Computed values

compound  space group  system  method  remark  result
monoclinic gallium sesquioxide  -  Hf<sub>Ga</sub>-O<sub>i</sub> associate, charge 0, spin 1/2, on the Ga site with 6 O at a mean 2.00 Å, about C1 symmetry, nucleus: Hf with 7 O at 2.04 to 2.22 Å, part of the defect, 2.08 Å from the atom with the most spin  r2SCAN on HSE06 geometries  this charge is never the stable one  net unpaired spin inside the atomic Voronoi polyhedron -0.011 electrons
InGaZnO<sub>4</sub> (amorphous, quench rate = 270 K/ps)  -  metal atom (of those within 4 Å) whose 1s level changes most at interstitial H (charge +1)  LAK ΔSCF on r2SCAN geometries  not checked against measurements; a learned potential made the glass; some sites include a lasting rearrangement of the glass  intersite spread in the chemical shift of the Ga 2p photoelectron binding energy (1σ, restricted to the 14 sites where that atom is Ga) 0.21 eV; intersite spread in the chemical shift of the Zn 2p photoelectron binding energy (1σ, restricted to the 13 sites where that atom is Zn) 0.30 eV
Pt(001)/P4mm-BaTiO<sub>3</sub>(001)/Pt(001) junction in short circuit  -  17 cation planes thick, ending in TiO2, fcc Pt strained to fit the film, abrupt single-domain model, with Nb in place of all the outermost cations at its top interface, polarized toward the top interface, reached by spontaneous reversal from the opposite polarity  RPBE on r2SCAN+rVV10 geometries  not checked against measurements  E<sub>z</sub> in the film (+z along the out-of-plane polarization) 0.6 MV/cm
HfO2  Pca21  C on O's site next to a vacancy of O, charge +1, spin 1/2, on the O site with 4 Hf at a mean 2.18 Å and the O site with 4 Hf at a mean 2.18 Å, about C1 symmetry, nucleus: Hf with 5 O at 2.04 to 2.20 Å and 1 C at 2.18 Å, 2.18 Å from the atom with the most spin  hybrid DFT (HSE06)  this charge is never the stable one; the electron may be partly the host's own; the isotropic part lacks core polarization  isotropic hyperfine coupling constant of ¹⁷⁷Hf -22.9 MHz; ¹⁷⁷Hf anisotropic hyperfine parameter b (A∥ = a + 2b) 1.01 MHz
bare wurtzite ZnO(10-10)  -  ligand transfer O* + CH3COCl → O-CO(CH3)* + Cl*, which hands Cl to a top Zn atom (originally bonded to 3 O), 1.34 nm² cell  rev-vdW-DF2//r2SCAN+rVV10  not checked against measurements  adsorption energy E<sub>ads</sub> prior to reaction, with negative values for exothermic adsorption -0.78 eV; reaction energy relative to the separated reactants -2.54 eV; reaction energy ΔE = E(product) − E(separated reactants), most favorable site found -2.71 eV
unpassivated Ta(110) surface  -  reaction Me* → CH2* + H* (ligand's decomposition on a metal; following CH4 → Me* + H), surface supercell of 1.23 nm²  rev-vdW-DF2//r2SCAN+rVV10  -  activation energy 0.40 eV; reverse activation energy 0.99 eV
surface reaction CH<sub>3</sub>CH<sub>2</sub>OH* → CH<sub>3</sub>CH<sub>2</sub>O* + H* over Rh(111) in the presence of 1.9 adsorbed acac groups per nm²  -  1.57 nm² cell, acac: acetylacetonate  harmonic transition-state theory on rev-vdW-DF2  this method missed its lab check on clean surfaces' barriers; the barrier may be too high, as the path starts above the reactants' lowest state; any barrier to entering the layer is left out  log10 of the reactive sticking coefficient at 300 °C, neglecting site blocking by the layer -3.4
Cu(111) (clean surface)  -  C atom (bonded to O and 2 Co; one of 2 alike) of intact adsorbed Co2(CO)8, adsorbed at a surface density of 1.14 × 10¹⁴ per cm²  PBEsol ΔSCF on r2SCAN+rVV10 geometries  its lab check passed, but had no case like this; at best metastable, as a reacted form is lower  C 1s BE (vs. E<sub>F</sub>, one-point calibration to experiment) 286.04 eV